* MnFePdNi9 (Amm2): LDA magnetization M 0.92 μ_B/atom
* RbCuAlN2 (P-4m2): HSEsol magnetization M 0.20 μ_B/atom
* ZrMo3Fe3Sn6 (Cmm2), on the lattice of ZrMo3Fe3Ge6: PBE magnetization M 0.51 μ_B/atom
* Fe4CoPt2Ni (Cm): optB88-vdW magnetization M 1.67 μ_B/atom
* RuPBr (P-6m2), at 0.5 GPa: r2SCAN magnetization M 0.63 μ_B/atom
* Mn2Sb2Te5 (P-3m1), +3% shear strain between [1-100] and [0001]: rev-vdW-DF2 magnetization M 1.08 μ_B/atom
* Mn2Co3Ni3 (P4mm): PBEsol magnetization M 1.41 μ_B/atom
* bcc Fe (Im-3m): PBEsol magnetization M 2.13 μ_B/atom [experiment: saturation moment per atom = 2.2 μB (bcc, 0 K)]
* Co (Fm-3m), at 5 GPa: r2SCAN magnetization M 1.81 μ_B/atom [experiment: Co (fcc, Fm-3m) at ambient pressure: saturation moment per atom = 1.7 μB (approximate value)]
* rutile-type NiF2: r2SCAN magnetization M 0.00 μ_B/atom
* FeCoNi2 (Pmm2), +0.5% uniaxial strain along [001]: r2SCAN magnetization M 1.52 μ_B/atom
* PtFe (Pm-3m), at 7.5 GPa: PW91 magnetization M 1.69 μ_B/atom [experiment: PtFe (L1_0, P4/mmm) at ambient pressure: saturation moment per atom = 1.7 μB (approximate value, magnetometry)]
* Ge2VSbTe5 (P3m1), +1.6% biaxial strain in the (0001) plane, other dimensions held: LDA magnetization M 0.23 μ_B/atom
* CoCu (Pmm2), +1.5% biaxial strain in the (001) plane: LAK magnetization M 0.92 μ_B/atom
* MnB2 (P6/mmm), +1.6% biaxial strain in the (0001) plane: LDA magnetization M 0.00 μ_B/atom [experiment: unstrained MnB2 (AlB2 type, P6/mmm): saturation moment per atom = 0.0833 μB (bulk magnetic measurements)]
* DyAlO3 (R-3c): PBE magnetization M 1.00 μ_B/atom